Hf2AlC MAX phase (P6_3/mmc) by optB88-vdW -> electronic DOS in a window of about ±0.2 eV centered on the Fermi energy 0.281 states/eV per atom
Y6Al2CN (P4/mmm) by LAK -> electronic DOS in a window of about ±0.2 eV centered on the Fermi energy 0.286 states/eV per atom